Crystal; Symmetry; System; Functional; Remark; Result
bare Cu(100); -; Cl atom (bonded to 4 Cu of the surface) of reacted SiCl4 (split into Cl3Si (on Cu) and Cl (on Cu)), coverage 0.99 per nm²; RPBE ΔSCF on r2SCAN+rVV10 geometries; "not checked against measurements; other products may be lower"; core-level Cl 2p3/2 binding-energy shift (relative to Cl bonded to Si in gaseous SiCl4, after adding the adsorbate-free surface's work function) -3.51 eV
adsorbate-free Co (0001) facet; -; "surface Co atom (bonded to 9 Co, and to F of the adsorbate; level with the adsorbate-free surface's top heavy atom; one of 6 alike) beside the adsorbed product of the step WF5* → WF4* + F* (earlier: WF6 dissociates at its bond to F), adsorbate coverage of 1.19 per nm²"; r2SCAN ΔSCF on r2SCAN+rVV10 geometries; "its lab check passed, but had no case like this; the product may have lower forms; about the mean of a spin-split line"; "core-level Co 2p3/2 binding-energy shift (relative to the substrate's own line) -0.10 eV; initial-state part of the Co 2p3/2 shift (relative to the substrate's own line) -0.12 eV; final-state (screening) part of the Co 2p3/2 shift (relative to the substrate's own line) 0.02 eV"
Ge on Hf's site near the interface of monoclinic HfO2(001) on amorphous SiO2; -; interface 2, 0.5 Å deep in monoclinic HfO2, 7 bonds to O; HSE; "one site in one model; a metastable level; this method missed its lab check"; "transition level above valence band of amorphous SiO2 (-1/-2) 4.38 eV; transition level below conduction band of amorphous SiO2 (-1/-2) 3.09 eV"
aqueous reaction [Bi(H2O)8]3+ + C10H12N2O84- ⇄ [Bi(C10H12N2O8)(H2O)2]- + 6 H2O; -; ligand, in any protonation state: ethylenediaminetetraacetate; LC-ωPBE-D3(BJ)/SMD//B3LYP-D4 with no outer waters; "the same calculation in ωB97M-V/SMD missed its lab check; the method's mean absolute error on like measurements is 10.4 log units"; log10 of the binding constant at 25 °C 61.7
the aqueous cleavage of the Si-As bond of SiF3-AsH2 (a cluster model of arsenic-doped silicon) by OH⁻; -; 3 further explicit waters, etchant at 1 mol/L, associative path; ωB97M-V/SMD//B3LYP-D4; "this method missed its lab check; no saddle was found, so a constrained structure stands in for it"; Gibbs energy of the first transition state relative to the separated reactants (Si-O forms and H transfer, 25 °C) 40.4 kJ/mol
gas-phase dissociative ionization e⁻ + AsH(NMe2) → AsH + NMe2⁺ (rearranged) + 2 e⁻; -; -; B2GP-PLYP-D3(BJ)//ωB97X-D3(BJ); not checked against measurements; thermochemical threshold energy at 0 K 8.11 eV
the product complex of the gas-phase ligand exchange WH(CH3)5 + SiH4 → WH2(CH3)4 + SiH3CH3; -; singlet; r2SCAN-D4//ωB97X-D3(BJ); not checked against measurements; enthalpy at 298 K relative to the separated reactants -106.7 kJ/mol
aluminum nitride; -; sulfur–zinc defect pair (SN–ZnAl), charge 0, atom: Al with 3 N at 1.86 Å and 1 S at 2.23 Å, 2.2 Å from the defect; PBEsol ΔSCF on r2SCAN geometries; such values missed their lab check, which had only other elements; core-level Al 2p binding-energy shift (relative to the perfect crystal) 0.18 eV
β-Ga2O3; C2/m; C on O's site next to interstitial Li, charge 0, spin 1/2, on the O site with 4 Ga at a mean 2.01 Å, about C1 symmetry, nucleus: Ga with 5 O at 1.92 to 2.12 Å and 1 C at 2.23 Å, 2.23 Å from the atom with the most spin; r2SCAN on HSE06 geometries; "this charge is never the stable one; the isotropic part lacks core polarization; in a test radical the isotropic part was over 25% off the all-electron value"; "isotropic ⁶⁹Ga hyperfine coupling a 284 MHz; axial ⁶⁹Ga hyperfine coupling b (A∥ = a + 2b) 27.6 MHz"
polar orthorhombic (Pca21) Hf0.5Zr0.5O2 with La on 12.5% of the cation sites, Ti on 6.25% of the cation sites and compensating vacancies on 3.12% of the O sites; -; stress-free, one quasi-random Hf13Zr13La4Ti2O62 cell; GGA-PBEsol; -; "mean static permittivity (at fixed strain) 27.3; static permittivity along the long axis a (at fixed strain) 23.5; static permittivity along b (at fixed strain) 27.0; static permittivity along the polar axis c (at fixed strain) 31.3"
single adatom of W on Mo(110) with one quarter of its top-layer sites taken by Cr; -; -; transition-state theory on PBEsol; "not checked against measurements; the added element's arrangement is assumed"; "rate per path of hopping in the easiest direction (25 °C) 1.3e-10 s⁻¹; rate per path of hopping in the easiest direction (100 °C) 3.6e-06 s⁻¹; rate per path of hopping in the easiest direction (250 °C) 0.42 s⁻¹; rate per path of hopping in the easiest direction (400 °C) 270 s⁻¹"
α-cristobalite SiO2(101) with 4.9 single silanols per nm²; -; "N atom (in C11H24N3Zr; bonded to H, 2 C and Zr; donating an H bond to O) of reacted ZrCp(NMe2)3 (turned into C11H24N3Zr (with H from the slab, on O)), coverage 0.61 per nm²"; PBEsol ΔSCF on r2SCAN+rVV10 geometries; "not checked against measurements; other products may be lower"; core-level N 1s binding-energy shift (relative to N bonded to 2 C and Zr in gaseous ZrCp(NMe2)3, a mean over 3 such atoms) 2.40 eV